Simulation summary

Pt$_9$GaSn$_2$ [#164]; PET-OMat-S (machine-learned potential); volume: 16.3 Å³/atom
wurtzite mercury(II) sulfide(11$\bar{2}$0) slab [#186], film thickness 8.3 Å; rSCAN; ionization energy: 5.98 eV; vs experiment: HgS (phase not stated): ionisation energy 5.9 eV (photoelectric threshold)
fully lithiated graphite (LiC$_6$); GGA-PBEsol; volume: 8.4 Å³/atom
Bi3AlGa2 [I-4m2]; GGA-PBE (remark: doubtful); density of states within about 0.2 eV of the Fermi level: 0.058 states/eV per atom
Cd$_3$Zn$_3$S$_2$Te$_4$ [#156]; PBE+D3(BJ); calculated gap between filled and empty levels: 0.000 eV
hexagonal gadolinium(III) oxide(0001) slab, film thickness 17.5 Å; GGA-PBEsol; surface energy: 0.86 J/m2
B2 IrAl [Pm-3m]; GGA-PBE (remark: doubtful); density of states within about 0.4 eV of the Fermi level: 0.267 states/eV per atom
ordered Ti$_{0.5}$Hf$_{0.5}$O$_2$ [#31]; GGA-PBE; volume: 19.0 Å³/atom